First-principles data

When interstitial H in WCo7 [P-6m2] is calculated with r2SCAN, the single-atom hydrogen binding energy in the host is -0.05 eV, the volume occupied by a single inserted H atom is 1.6 Å^3, the H-induced change in net cell magnetic moment (one atom added) is -0.56 Bohr magnetons and the net magnetic moment reduction caused by one added H atom is 0.56 Bohr magnetons.
We ran r2SCAN+rVV10 on the (100) surface of Cs3Ca2Cl7 [I4/mmm] and found that its surface energy is 0.28 J/m^2.
We ran r2SCAN+rVV10 on BaSrTa2O7 [Immm] and found that its net magnetization is 0.00 Bohr magnetons per atom.
We ran r2SCAN on Zr5Ge3 [P6_3/mcm] and found that its enthalpy of formation is -0.87 eV/atom.